Calculations on the (100) surface of CaMg3O4 (Pm-3m) with r²SCAN+rVV10 yield a surface formation energy of 0.9 J/m^2.

With the study of a defect (r²SCAN, against HSE06's band edges), we obtain for interstitial Ga in Bi2O2S (Pnnm) a formation energy of the defect with the Fermi level at mid-gap, under growth conditions that favour it of 0.90 eV and a ΔEf of the interstitial (EF at mid-gap, μ of the pure element) of -0.96 eV.

With G₀W₀@r²SCAN (with r²SCAN's spin-orbit coupling added), we obtain for GaSiSe₃ (P3̄1m, #162) a calculated minimum direct band gap (G0W0+SOC) of 2.03 eV and a calculated direct QP gap minus fundamental QP gap (G_0W_0, SOC included) of 0.27 eV.

With r²SCAN, we obtain for TaHf₂N₄ (Fd3̄m, #227) a formation energy of -1.6 eV/atom.